DFT results

* Y5Ni6Pd6 in Imm2: DFT-r2SCAN volume 17.5 Å³/atom
* La4MgRu9Rh6As48 in R-3: DFT-r2SCAN volume 18.6 Å³/atom
* RbAlTiO4 in P-1: r2SCAN+rVV10 volume 12.8 Å³/atom
* La2Ni2S in R-3m: DFT-PBEsol volume 21.2 Å³/atom
* Ag2CdSiS4 in I-42m: DFT-r2SCAN volume 22.3 Å³/atom
* CdZnS2 in Cmmm: r2SCAN+rVV10 volume 23.2 Å³/atom
* Ni3Al2Si2 in R-3m: DFT-r2SCAN volume 12.3 Å³/atom
* Y4Ge3Si in Pmm2: DFT-r2SCAN volume 22.5 Å³/atom
* lutetium monosilicide in Pnma: DFT-r2SCAN volume 19.8 Å³/atom
* NiFe2InTe3 in C2/m: DFT-r2SCAN volume 23.1 Å³/atom
* V11Pt5 in P-4m2, treated as non-magnetic: DFT-r2SCAN volume 13.8 Å³/atom
* Y3Si6N10F in P4bm, no spin: DFT-r2SCAN volume 11.5 Å³/atom